hybrid DFT (HSE06) gives ZnTe (P63mc) (at 1 GPa) a lowest optical phonon at the zone centre (negative if imaginary) of 26.46 cm⁻¹.
SevenNet-0 (machine-learned potential) predicts that Ga$_{5}$P$_{2}$As$_{3}$ (C2) (at the lattice parameters of In$_{5}$P$_{2}$As$_{3}$) has a lowest optical phonon at the zone centre (negative if imaginary) of 83.09 cm⁻¹.
DFT (r2SCAN) predicts that cesium hexachloroplumbate(IV) (P$\bar{3}$m1) has a lowest optical phonon at the zone centre (negative if imaginary) of 42.73 cm⁻¹.
DFT-PBEsol gives rock-salt hafnium carbide ((111) in-plane biaxial strain of +1%) a lowest optical phonon at the zone centre (negative if imaginary) of 431.3 cm⁻¹.
DFT (r2SCAN) predicts that Gd2BiO2 (I4/mmm) (-1% biaxial strain in the (001) plane) has a lowest optical phonon at the zone centre (negative if imaginary) of 57.41 cm⁻¹.
DFT (r2SCAN) predicts that Ba3Ca3Bi2SbH3 (R32) (at 8 GPa) has a lowest optical phonon at the zone centre (negative if imaginary) of 50.00 cm⁻¹.
DFT (r2SCAN) gives RhLiRb$_{2}$Br$_{6}$ (P$\bar{3}$m1) (+3% strain along the [11$\bar{2}$0] axis, no transverse cell relaxation) a lowest optical phonon at the zone centre (negative if imaginary) of 20.44 cm⁻¹, a mean electronic relative permittivity of 3.326 and a long-wavelength refractive index (mean over directions) of 1.824.
MACE-MPA-0 (machine-learned potential) predicts that Al$_{3}$CuNiRu (P4mm) has a lowest optical phonon at the zone centre (negative if imaginary) of 112.3 cm⁻¹.
SevenNet-0 (machine-learned potential) gives Zn$_{2}$Ti$_{3}$Si (P4/mmm) a lowest optical phonon at the zone centre (negative if imaginary) of 93.41 cm⁻¹.
HSE06+D3(BJ) predicts that 4Hb-TaS2 (P63/mmc) (+0.5% biaxial strain in the (0001) plane) has a lowest optical phonon at the zone centre (negative if imaginary) of 25.98 cm⁻¹.
hybrid DFT (HSE06) predicts that Nb$_{3}$TaB$_{4}$ (Cm) has a lowest optical phonon at the zone centre (negative if imaginary) of 183.1 cm⁻¹.
PBEsol+D3 predicts that Ag$_{3}$SF (R3) has a lowest optical phonon at the zone centre (negative if imaginary) of 69.38 cm⁻¹.
r2SCAN+rVV10 predicts that MoW$_{3}$Se$_{8}$ (P$\bar{6}$m2) ((0001) in-plane biaxial strain of +1.2%) has a lowest optical phonon at the zone centre (negative if imaginary) of 15.09 cm⁻¹.
DFT-PBEsol gives AlNb$_{2}$Zr (P4/mmm) a lowest optical phonon at the zone centre (negative if imaginary) of 121.8 cm⁻¹, a resistivity from phonons at 300 K (in the basal plane) of 40.22 μΩ cm, a resistivity from phonons at 300 K (along c) of 47.15 μΩ cm, an electron-phonon coupling constant λ of 0.821 and an electrons' mean free path at 300 K of 2.567 nm.
DFT-PBEsol predicts that LaFeGe3 (I4mm) has a lowest optical phonon at the zone centre (negative if imaginary) of 106.5 cm⁻¹.
DFT-PBEsol gives Hf3NbBi2P2 (P3m1) a lowest optical phonon at the zone centre (negative if imaginary) of 71.95 cm⁻¹.
DFT (r2SCAN) gives PbCoTi$_{2}$ (F$\bar{4}$3m) (at the lattice parameters of Ti$_{2}$CoAl) a lowest optical phonon at the zone centre (negative if imaginary) of 202.0 cm⁻¹.
PET-OMat-S+D3(BJ) (machine-learned potential) gives diphosphorus trisulfide (Pnma) a lowest optical phonon at the zone centre (negative if imaginary) of -65.11 cm⁻¹.
r2SCAN+D3(BJ)-ATM predicts that LiNbO3-type zinc metastannate has a lowest optical phonon at the zone centre (negative if imaginary) of 111.9 cm⁻¹, a mean electronic relative permittivity of 4.304 and a long-wavelength refractive index (mean over directions) of 2.075.
MEAM (force field) gives FeNi4 (Immm) a lowest optical phonon at the zone centre (negative if imaginary) of 129.2 cm⁻¹.
SevenNet-l3i5 (machine-learned potential) gives NiCu$_{2}$SiS$_{4}$ (I$\bar{4}$2m) (remark: not the ground state) a lowest optical phonon at the zone centre (negative if imaginary) of 72.97 cm⁻¹.
DFT (r2SCAN) gives Ga$_{5}$P$_{4}$Sb (Imm2) ((100) in-plane biaxial strain of +0.5%) a lowest optical phonon at the zone centre (negative if imaginary) of 62.80 cm⁻¹.
N12 gives Cd$_{2}$BaS$_{3}$ (Immm) (at the lattice parameters of BaSr$_{2}$S$_{3}$) a lowest optical phonon at the zone centre (negative if imaginary) of -155.4 cm⁻¹.
hybrid DFT (HSE06) gives Ga$_{2}$In$_{2}$Ba (I4/mmm) ((110) in-plane biaxial strain of +2.4%) a lowest optical phonon at the zone centre (negative if imaginary) of 32.91 cm⁻¹.